Formula; Space group; Case; Functional; Result; measured
ordered Ge0.5Sn0.5S2; -; two-dimensional crystal; DFT-PBEsol; lowest optical phonon at the zone centre (negative if imaginary) 85.84 cm⁻¹; -
trigonal CaBe2As2; P-3m1; +2% uniaxial deformation along [0001], cell otherwise fixed; DFT-r2SCAN; lowest optical phonon at the zone centre (negative if imaginary) 90.78 cm⁻¹; -
monoclinic B3Al3N4P2; Cm; -; PET-OMat-S (machine-learned potential); lowest optical phonon at the zone centre (negative if imaginary) -321.8 cm⁻¹; -
hexagonal-diamond germanium; P63/mmc; under biaxial strain of +1.5% in the (0001) plane; Tersoff (force field); lowest optical phonon at the zone centre (negative if imaginary) 107.4 cm⁻¹; -
rhombohedral ZrTi4Nb3N8; R3m; -; PET-OMAD-S (machine-learned potential); lowest optical phonon at the zone centre (negative if imaginary) 76.40 cm⁻¹; -
orthorhombic IrWO5; Amm2; -; CHGNet 0.3.0 (machine-learned potential); lowest optical phonon at the zone centre (negative if imaginary) -76.66 cm⁻¹; -
tetragonal WCo2Al; P4/mmm; -; DFT-r2SCAN; lowest optical phonon at the zone centre (negative if imaginary) 154.2 cm⁻¹; -
WSTe; -; two-dimensional crystal; Stillinger-Weber (force field); lowest optical phonon at the zone centre (negative if imaginary) 140.9 cm⁻¹; -
HfV3O8; C222; -; PET-OMat-S (machine-learned potential); lowest optical phonon at the zone centre (negative if imaginary) -772.4 cm⁻¹; -
orthorhombic TiSn3O8; Immm; -; PET-MAD-S 1.6 (machine-learned potential); lowest optical phonon at the zone centre (negative if imaginary) 102.0 cm⁻¹; -
Ni6CSn2; P-62m; -; MACE-MPA-0 (machine-learned potential); lowest optical phonon at the zone centre (negative if imaginary) -42.56 cm⁻¹; -
Co2Ni3Si10; C2/m; -; PET-OMat-S (machine-learned potential); lowest optical phonon at the zone centre (negative if imaginary) 106.8 cm⁻¹; -
orthorhombic MnCoNi6; Pmm2; -; MEAM (force field); lowest optical phonon at the zone centre (negative if imaginary) 150.7 cm⁻¹; -
hexagonal Ta3C2; P63/mmc; -; PET-MAD-S 1.6 (machine-learned potential); lowest optical phonon at the zone centre (negative if imaginary) -75.71 cm⁻¹; -
rhombohedral ordered Cd0.5Zn0.5Se; R3m; -; PW91; lowest optical phonon at the zone centre (negative if imaginary) 33.27 cm⁻¹; -
Al4Se3S; P3m1; -0.5% uniaxial strain along [11-20]; PBE+D3(BJ); "lowest optical phonon at the zone centre (negative if imaginary) 21.15 cm⁻¹; mean electronic relative permittivity 6.566"; -
Sn2CGe; R3m; -; PET-MAD-S 1.6 (machine-learned potential); lowest optical phonon at the zone centre (negative if imaginary) 62.42 cm⁻¹; -
tetragonal gallium antimonide (GaSb); I-4m2; -; DFT-PBEsol; lowest optical phonon at the zone centre (negative if imaginary) 53.24 cm⁻¹; -
tetragonal Th3Ge2; P4/mbm; (001) plane strained biaxially by -2.25%, remaining dimensions unchanged; DFT-r2SCAN; lowest optical phonon at the zone centre (negative if imaginary) 63.45 cm⁻¹; -
HfSiTe; -; sheet, +0.5% biaxial strain in its plane; DFT-r2SCAN; lowest optical phonon at the zone centre (negative if imaginary) 59.11 cm⁻¹; -
trigonal B2NP; P3m1; +2% [0001] uniaxial strain; GFN1-xTB (tight binding); lowest optical phonon at the zone centre (negative if imaginary) 272.7 cm⁻¹; -
MoSSe; -; two-dimensional crystal, +3.6% uniaxial strain along the shortest lattice vector, other dimensions fixed; Stillinger-Weber (force field); lowest optical phonon at the zone centre (negative if imaginary) 200.0 cm⁻¹; -
cubic CuAlCr4S8; F-43m; (001) plane strained biaxially by +1.5%, remaining dimensions unchanged; CHGNet 0.3.0 (machine-learned potential); lowest optical phonon at the zone centre (negative if imaginary) 87.67 cm⁻¹; -
orthorhombic hafnium orthosilicate (HfSiO4); Cmmm; -; DFT-PBE; "lowest optical phonon at the zone centre (negative if imaginary) 152.0 cm⁻¹; mean electronic relative permittivity 4.292; long-wavelength refractive index (mean over directions) 2.072"; HfSiO4 (phase not stated): electronic permittivity = 3.8
hexagonal Mn6GaSn; P-6m2; -; MACE-MPA-0 (machine-learned potential); lowest optical phonon at the zone centre (negative if imaginary) 73.07 cm⁻¹; -
hexagonal Na4NBr; P-6m2; lattice fixed to that of Na4NCl; DFT-PBE; lowest optical phonon at the zone centre (negative if imaginary) -156.4 cm⁻¹; -
Sc3Y2N5; R-3m; -; PET-OMat-S (machine-learned potential); lowest optical phonon at the zone centre (negative if imaginary) 95.88 cm⁻¹; -
cubic LiPbBi; F-43m; -; DFT-PBEsol; lowest optical phonon at the zone centre (negative if imaginary) 93.27 cm⁻¹; -
trigonal Cd2Ga2O5; P-3m1; -; DFT (LDA); lowest optical phonon at the zone centre (negative if imaginary) 50.48 cm⁻¹; -
monoclinic NaTlSb2Se4; C2/m; -1% [001] uniaxial strain; DFT-PBEsol; lowest optical phonon at the zone centre (negative if imaginary) 47.59 cm⁻¹; -
LiAgS2; Pnnm; -; DFT-PBEsol; lowest optical phonon at the zone centre (negative if imaginary) 46.39 cm⁻¹; -
tetragonal LuYSc2O6; P4/mmm; -; DFT-PBE; lowest optical phonon at the zone centre (negative if imaginary) -223.1 cm⁻¹; -